DFT results

Cu₂TaO₄ (I4₁/amd)
functional: DFT (r2SCAN)
enthalpy of formation: -1.70 eV/atom

Mo2MnIr9 (P63/mmc)
functional: r2SCAN+rVV10
average volume per atom: 14.2 Å³ per atom

Sr₃AuPO₂ (Pmm2)
functional: DFT (r2SCAN)
average volume per atom: 20.7 Å³ per atom

Nb₃TeI₆Br (P3m1), (01-11) surface plane
functional: r2SCAN+rVV10
surface formation energy: 0.33 J/m²

Ba₂Ag(PO₄)₂ (C2/m)
functional: DFT (r2SCAN)
net magnetization: 0.00 μB/atom

Ti₆Fe₇Zn₅ (R-3m)
functional: DFT (r2SCAN)
enthalpy of formation: -0.23 eV/atom

monoclinic YNiO₃
functional: r2SCAN+U
bulk modulus B: 191 GPa

In2Si2O7 (C2/m), (110) surface
functional: DFT (r2SCAN)
surface formation energy: 1.00 J/m²